Crystal; Space group; Case; Method; Typical distance from Al to the nearest Al [Å]; Typical distance from Al to the nearest Si [Å]; Typical distance from Al to the nearest Ni [Å]; Typical distance from Si to the nearest Si [Å]; Typical distance from Si to the nearest Ni [Å]; Typical distance from Ni to the nearest Ni [Å]
NiSi; Pnma; randomly placed Al atoms on Si sites, 3.1 per 100 lattice sites, or 6% of the Si sites; DFT (PBEsol); 4.53; 2.67; 2.36; 2.64; 2.27; 2.64